Simulation summary

| compound | symmetry | functional | result | experimental value |
|---|---|---|---|---|
| Ba<sub>2</sub>Pd<sub>5</sub>In<sub>4</sub> | Fmmm, No. 69 | r2SCAN meta-GGA | maximum ρλ over the transport axes 35.0 ×10⁻¹⁶ Ω m² | - |
| ScMgCuGa | F-43m, No. 216 | r2SCAN meta-GGA | absorptive part of the interband relative permittivity at 3 eV 19; absorptive part of the interband relative permittivity at 5 eV 9.0 | - |
| YUSi<sub>2</sub>O<sub>8</sub> | I-4m2, No. 119 | r2SCAN+U shifted to the HSE06 gap | refractive index at 589 nm (E ⊥ c) 1.94; RI at 589 nm (along c) 2.00 | - |
| Y<sub>3</sub>Mg<sub>3</sub>CuGaAl | P-6, No. 174 | r2SCAN meta-GGA | ħω_p 3.07 eV; rms Fermi velocity ⟨v_F²⟩^(1/2) 4.67 ×10⁵ m/s; bulk resistivity × electron mean free path 26.3 ×10⁻¹⁶ Ω m²; lowest Drude plasma frequency 1.74 eV; plasma frequency along the direction where it is highest 4.71 eV; resistivity scaling figure of merit ρλ for the best axis 11.0 ×10⁻¹⁶ Ω m² | - |
| PuPt<sub>2</sub> | Fd-3m, No. 227 | r2SCAN meta-GGA | E<sub>f</sub> -1.03 eV per atom | formation enthalpy = -0.656 eV/atom (298 K, Knudsen effusion mass spectrometry) |
| Ca<sub>2</sub>ScPuN<sub>4</sub> | P2/m, No. 10 | r2SCAN meta-GGA | distance between the nearest plutonium and nitrogen atoms 2.12 angstrom; distance between the nearest scandium and nitrogen atoms 2.21 angstrom; distance between the nearest calcium and nitrogen atoms 2.46 angstrom | - |
| AgCuPO<sub>4</sub> | I-4, No. 82 | HSE06 hybrid DFT | calculated min. direct gap 2.72 eV | - |
| Bi<sub>3</sub>AsTe<sub>2</sub> | C2/c, No. 15 | r2SCAN+rVV10 | Fermi-level density of states 0.47 per eV per atom | - |